Calculated properties

| Crystal | Theory | Remark | Optical relative permittivity ε_opt | ε_s |
|---|---|---|---|---|
| a-Si0.54Mg0.46O0.802N0.492 | r²SCAN+rVV10 | a learned potential made the glass | 3.12 | 9.11 |